DFT results

HISS run on ZrTiMoPd (space group F-43m) finished: calculated band gap = 0.00 eV
HSE06 run on ordered Mg0.8Zn0.2O (space group I4/m) finished: calculated band gap = 5.20 eV